crystal, symmetry, system, method, remark, result
monoclinic TaNi5, "C2/m, No. 12", "(110) face, 12.8 Å slab", r²SCAN+rVV10, -, surface energy 3.12 J/m²
VCo3, Pm-3m, "W substituting for Co, 1 in 24", SevenNet-0 (machine-learned potential), -, substitution energy 0.28 eV
monoclinic Mo2Sn3Te10, "C2/m, No. 12", -, r2SCAN, -, energy of formation -0.10 eV per atom
MnPt2Sn4, R-3m, -, PBEsol+DMFT, -, largest lasting moment of a d shell in the paramagnet 3.616 μB; largest instantaneous moment of a d shell 3.742 μB
Ti3AuAl2, Cmmm, "(010) surface, 5.9 Å film", r²SCAN+SOC, -, surface energy 1.94 J/m²
rhombohedral Na2MnSnBr6, "R3, No. 146", "neutral sodium-on-tin antisite defect (Na_Sn), 40-atom cell, μ_i = μ_i(pure element)", PBEsol, -, defect formation energy -1.33 eV
monoclinic Mg3HfZr2N6, "C2/m, No. 12", -, PBEsol, -, energy of formation -1.57 eV per atom
rhombohedral NaTaN2, "R-3m, No. 166", -, BEEF-vdW, -, calculated band gap 1.36 eV
orthorhombic Fe2Pd6Au, "Fmmm, No. 69", -, r2SCAN, -, net moment 0.94 μB per atom
WPtAu, P4/nmm, "(100) surface, 9.7 Å film", optB88-vdW, -, work function 5.05 eV
Fe2CoAl4, I4/mmm, -, HSE06, "doubtful: the average over energy may be far from the value at the Fermi level itself, and can even change the other way", density of states within about 0.4 eV of the Fermi level 0.280 states/eV per atom
Cu3GeO4, -, "(010) thin film, with a thickness of about 11 Å, orientation given in the ordered crystal's own axes", PBEsol, -, work function 5.21 eV
SrInP, -, "(100) thin film, with a thickness of about 7 Å, orientation given in the ordered crystal's own axes", r2SCAN, -, calculated band gap 0.00 eV
tetragonal Fe4PtNi3, "P4/mmm, No. 123", "palladium incorporated on the nickel sublattice (Pd_Ni) (site 1 of 3), on 1 of 12 sublattice sites", r²SCAN+rVV10, -, density of states within about 0.4 eV of the Fermi level 0.609 states/eV per atom; spin polarisation near the Fermi level -55.14 %; net spin moment of the cell 56.19 μB; largest spin moment on one atom 3.074 μB
monoclinic Ba4SrAu, "P2_1/m, No. 11", "(010) face, 8.4 Å slab", BLYP+D3(BJ), doubtful: it includes the strain energy of another functional's geometry, surface energy 0.67 J/m²
monoclinic Rb3KZn2Ge2, "Pm, No. 6", "neutral hydrogen in an interstitial position (H_i), 32-atom cell, μ_i = μ_i(pure element)", LDA, doubtful: it includes the strain energy of another functional's geometry, defect formation energy 0.06 eV
tetragonal Sc3PdGa2, "P4/mmm, No. 123", "(101) face, 9.4 Å slab", HISS, -, density of states within about 0.2 eV of the Fermi level 0.479 states/eV per atom
TiNb2C, P63/mmc, -, r2SCAN, -, energy of formation -0.36 eV per atom
monoclinic Zr3S2Se4, "C2/m, No. 12", -, vdW-DF, doubtful, mean electron mass 0.51 electron masses
Ir2AuZn3, Cmmm, "neutral Au-on-Ir antisite, 24-atom cell", r2SCAN, doubtful: the result may have an error that comes from the set-up or the analysis, mean outward shift of the defect site's first shell of neighbours 0.024 Å
ThSi2-type YSi2, I41/amd, "(110) surface, 8.3 Å film", r2SCAN, -, density of states within about 0.2 eV of the Fermi level 0.408 states/eV per atom
C15 NbCo2, "Fd-3m, No. 227", "zirconium incorporated on the cobalt sublattice (Zr_Co), 6.25% Zr doping", HSE06, -, density of states within about 0.4 eV of the Fermi level 0.805 states/eV per atom
hexagonal Zr3Ir2RhIn3, "P-62m, No. 189", -, r2SCAN, -, lattice constant a 7.680 Å; lattice constant c 3.315 Å; density 10.84 g/cm³; mean distance to the nearest neighbour 2.777 Å; mean distance from Zr to its 13 nearest neighbours 3.070 Å
double perovskite Ca2FeOsO6, "P2_1/c, No. 14", "(010) face, 11.0 Å slab", SOGGA, doubtful, net moment 0.20 μB per atom